First-principles data

Within DFT-r2SCAN, an O atom (of a hydroxyl; neighbours Zn at 1.91 Å (which has 3 O), In at 2.11 Å (6 O), Zn at 2.40 Å (5 O); H at 0.998 Å; 1.0 Å from the defect) at interstitial H (charge -1; as a hydroxyl; nearest metals Zn at 2.2 Å, Zn at 2.4 Å, In at 2.8 Å, Ga at 2.9 Å and Zn at 3.1 Å) in amorphous InGaZnO4 (remark: such values missed their lab check; a learned potential made the glass; metals trap two of the electrons, and in HSE06 such forms are almost never as stable as charge +1; includes a lasting rearrangement of the glass; the sign means little, as η is near 1) is found to have a nuclear quadrupole coupling constant C_Q of ¹⁷O of -4.85 MHz and an asymmetry parameter η of the electric field gradient tensor of 0.95.